DFT results

Compound	Symmetry	System	Theory	Remark	Result
single interstitial Cu atom in a-Ge2As3Se5	-	charge state -1, averaged over the lowest-energy site in each cell	DFT-r2SCAN	this method missed its lab check; a learned potential made the glass; the guest binds to a flaw of the glass in some cells	distance from Cu to its nearest atom 2.38 Å
Si	Fd-3m	interstitial Cu at the Lomer edge dislocation, Burgers vector 1/2⟨110⟩, line along ⟨110⟩, glide plane (001), core structure: 5/7 ring, one defect per 15.4 Å of line	DFT-r2SCAN	the crystal between the cell's cores is strongly sheared	distance from Cu to its nearest atom (in the bulk, charge +1) 2.42 Å; Löwdin charge of Cu (in the bulk, charge +1) 0.88 e
single interstitial Cu atom in a-Y2Si2O7	-	charge state 0, averaged over the lowest-energy site in each cell	DFT-r2SCAN	this method missed its lab check; a learned potential made the glass	distance from Cu to its nearest atom 1.98 Å
GaAs	F-43m	interstitial Cu at the As core of the Lomer edge dislocation, Burgers vector 1/2⟨110⟩, line along ⟨110⟩, glide plane (001), core structure: 5/7 ring, one defect per 16.0 Å of line	DFT-r2SCAN	the crystal between the cell's cores is strongly sheared	distance from Cu to its nearest atom (at the core, charge -1) 2.35 Å; Löwdin charge of Cu (at the core, charge -1) 0.72 e; distance of its best site from the core's centre (charge -1) 3.7 Å; excess Voronoi volume of its best site in the clean core (charge -1) 11.6 %
extra Cu atom in fluorosilicate glass (SiOF) with 7% F	-	charge state +1, averaged over the lowest-energy site in each cell	DFT-r2SCAN	this method missed its lab check; the glass is a bond-switching model	distance from Cu to its nearest atom 1.89 Å
an extra Cu atom in amorphous Sc2O3	-	charge 0, mean over cells' lowest sites	DFT-r2SCAN	this method missed its lab check; a learned potential made the glass; charge or spin leaves the guest in some cells	distance from Cu to its nearest atom 1.96 Å
single interstitial Cu atom in a-Ga2O3	-	charge state +1, averaged over the lowest-energy site in each cell	DFT-r2SCAN	this method missed its lab check; a learned potential made the glass	distance from Cu to its nearest atom 1.79 Å
single interstitial Cu atom in a-TeO2	-	charge state +2, averaged over the lowest-energy site in each cell	DFT-r2SCAN	this method missed its lab check; a learned potential made the glass	distance from Cu to its nearest atom 1.89 Å
single interstitial Cu atom in a-MgAl2O4	-	charge state +2, averaged over the lowest-energy site in each cell	DFT-r2SCAN	this method missed its lab check; a learned potential made the glass	distance from Cu to its nearest atom 1.95 Å
an extra Cu atom in amorphous Ta3N5	-	charge +1, mean over cells' lowest sites	DFT-r2SCAN	this method missed its lab check; a learned potential made the glass	distance from Cu to its nearest atom 1.98 Å
single interstitial Cu atom in a-Al3O3N	-	charge state +1, averaged over the lowest-energy site in each cell	DFT-r2SCAN	this method missed its lab check; a learned potential made the glass	distance from Cu to its nearest atom 1.87 Å
Ru	P63/mmc	Cu at an Ru lattice site, (0001)⟨11-20⟩ edge dislocation,, b = 1/3⟨11-20⟩, line direction ⟨1-100⟩, slip plane (0001), one defect per 9.3 Å of dislocation line	DFT-PBEsol	-	distance from Cu to its nearest atom (at the core) 2.48 Å; Löwdin charge of Cu (at the core) 0.58 e; distance of its best site from the core's centre 2.3 Å; excess Voronoi volume of its best site in the clean core -2.1 %
SiC	P63mc	Cu dopant on the Si sublattice at the C core of the 90° Shockley partial on the basal plane, 4H polytype, Burgers vector 1/3⟨1-100⟩, line along ⟨11-20⟩, glide plane (0001), core structure: glide set, with the double-period reconstruction, one defect per 12.3 Å of line	DFT-r2SCAN	-	distance from Cu to its nearest atom (in the bulk, charge -1) 1.99 Å; Löwdin charge of Cu (in the bulk, charge -1) 1.12 e; Hirshfeld moment of Cu (in the bulk, charge -1) 0.62 μB
interstitial Cu atom in porous organosilicate glass (SiCOH) with two methyls per three Si atoms	-	charge state -1, averaged over the lowest-energy site in each cell	DFT-r2SCAN	this method missed its lab check; the glass is a bond-switching model	distance from Cu to its nearest atom 1.65 Å
GaN	P63mc	interstitial Cu at the ⟨a+c⟩ mixed TD, b = (1/3)⟨11-23⟩, u = [0001], gliding on (1-100), lowest-energy core of those found, linear defect density 1/(10.4 Å)	DFT-r2SCAN	-	distance from Cu to its nearest atom (at the core, charge +1) 1.92 Å; Löwdin charge of Cu (at the core, charge +1) 1.10 e; distance of its best site from the core's centre (charge +1) 4.1 Å; excess Voronoi volume of its best site in the clean core (charge +1) 9.5 %
single interstitial Cu atom in a-Y2O3	-	charge state +1, averaged over the lowest-energy site in each cell	DFT-r2SCAN	this method missed its lab check; a learned potential made the glass	distance from Cu to its nearest atom 1.81 Å